Computed values

Q: What does transition-state theory on HSE06-D3(BJ)//r²SCAN+rVV10 with a ωB97M-V cluster correction give for the reaction SiH2Br2(g) → SiH2Br* + Br* (dissociative adsorption) at the two atoms of one dimer (bare Ge and bare Ge) on H-terminated Ge(001)-(2×1) except at the reaction site (2.56 nm² slab cell) (remark: r2SCAN+rVV10 missed its lab check on barriers; a barrierless path may exist)?
A: The log10 of the reaction rate per free site in s⁻¹ from the gas at 1 Torr and 300 °C is 2.4, the log10 of the reaction rate per free site in s⁻¹ from the gas at 1 Torr and 400 °C is 2.2, the log10 of the reaction rate per free site in s⁻¹ from the gas at 1 Torr and 500 °C is 2.0, the log₁₀ of the first-order rate constant for reaction from the adsorbed state, in s⁻¹, at 300 °C is 9.3, the log₁₀ of the first-order rate constant for reaction from the adsorbed state, in s⁻¹, at 400 °C is 9.6 and the log₁₀ of the first-order rate constant for reaction from the adsorbed state, in s⁻¹, at 500 °C is 9.9.

Q: What does transition-state theory on HSE06-D3(BJ)//r²SCAN+rVV10 give for the reaction O-TaCl2(OH)2* + H2O → O-TaCl(OH)3* + HCl (co-reactant's ligand exchange; following O-H* + TaCl5 → O-TaCl4* + HCl and then O-TaCl4* + H2O → O-TaCl3(OH)* + HCl and then O-TaCl3(OH)* + H2O → O-TaCl2(OH)2* + HCl; the grafted Ta is bonded to one O and one OH of the surface) on α-cristobalite SiO2(101) with 4.9 single silanols per nm² (1.63 nm² cell) (remark: r2SCAN+rVV10 missed its lab check on barriers; the products lie above the transition state; the saddle may be that of another motion)?
A: The log10 of the reaction rate per free site (s⁻¹) from the gas phase at 1 Torr and 100 °C is 2.2, the log10 of the reaction rate per free site (s⁻¹) from the gas phase at 1 Torr and 200 °C is 2.2, the log10 of the reaction rate per free site (s⁻¹) from the gas phase at 1 Torr and 300 °C is 2.2, the log10 of the reaction rate per free site (s⁻¹) from the gas phase at 1 Torr and 400 °C is 2.2, the log10 of the first-order rate constant in s⁻¹ for barrier crossing from the adsorbed state at 100 °C is 3.4 and the log10 of the first-order rate constant in s⁻¹ for barrier crossing from the adsorbed state at 200 °C is 5.4.

Q: What does transition-state theory on rev-vdW-DF2//r²SCAN+rVV10 give for the reaction GeCl4(g) + H* → GeCl3* + HCl(g) (exchange with a surface group; the two bonds swap partners) at a surface Si atom on H-covered Si(111) (1.15 nm² cell) (remark: not checked against measurements)?
A: The log10 of the reaction rate per free site in s⁻¹ from the gas at 1 Torr and 400 °C is -10.3, the log10 of the reaction rate per free site in s⁻¹ from the gas at 1 Torr and 600 °C is -7.3, the log10 of the reaction rate per free site in s⁻¹ from the gas at 1 Torr and 800 °C is -5.3, the log10 of the reaction rate per free site in s⁻¹ from the gas at 1 Torr and 1000 °C is -3.9, the log₁₀ of the first-order rate constant for reaction from the adsorbed state, in s⁻¹, at 400 °C is -1.2 and the log₁₀ of the first-order rate constant for reaction from the adsorbed state, in s⁻¹, at 600 °C is 2.1.